First-principles data

| Formula | Symmetry | Functional | Remark | Formation energy [eV/atom] |
|---|---|---|---|---|
| Sc3N2 | R-3m | vdW-DF3-opt2 | doubtful: it includes the strain energy of another functional's geometry | -1.74 |
| ScLuN2 | P3m1 | PET-OMat-S (machine-learned potential) | - | -1.94 |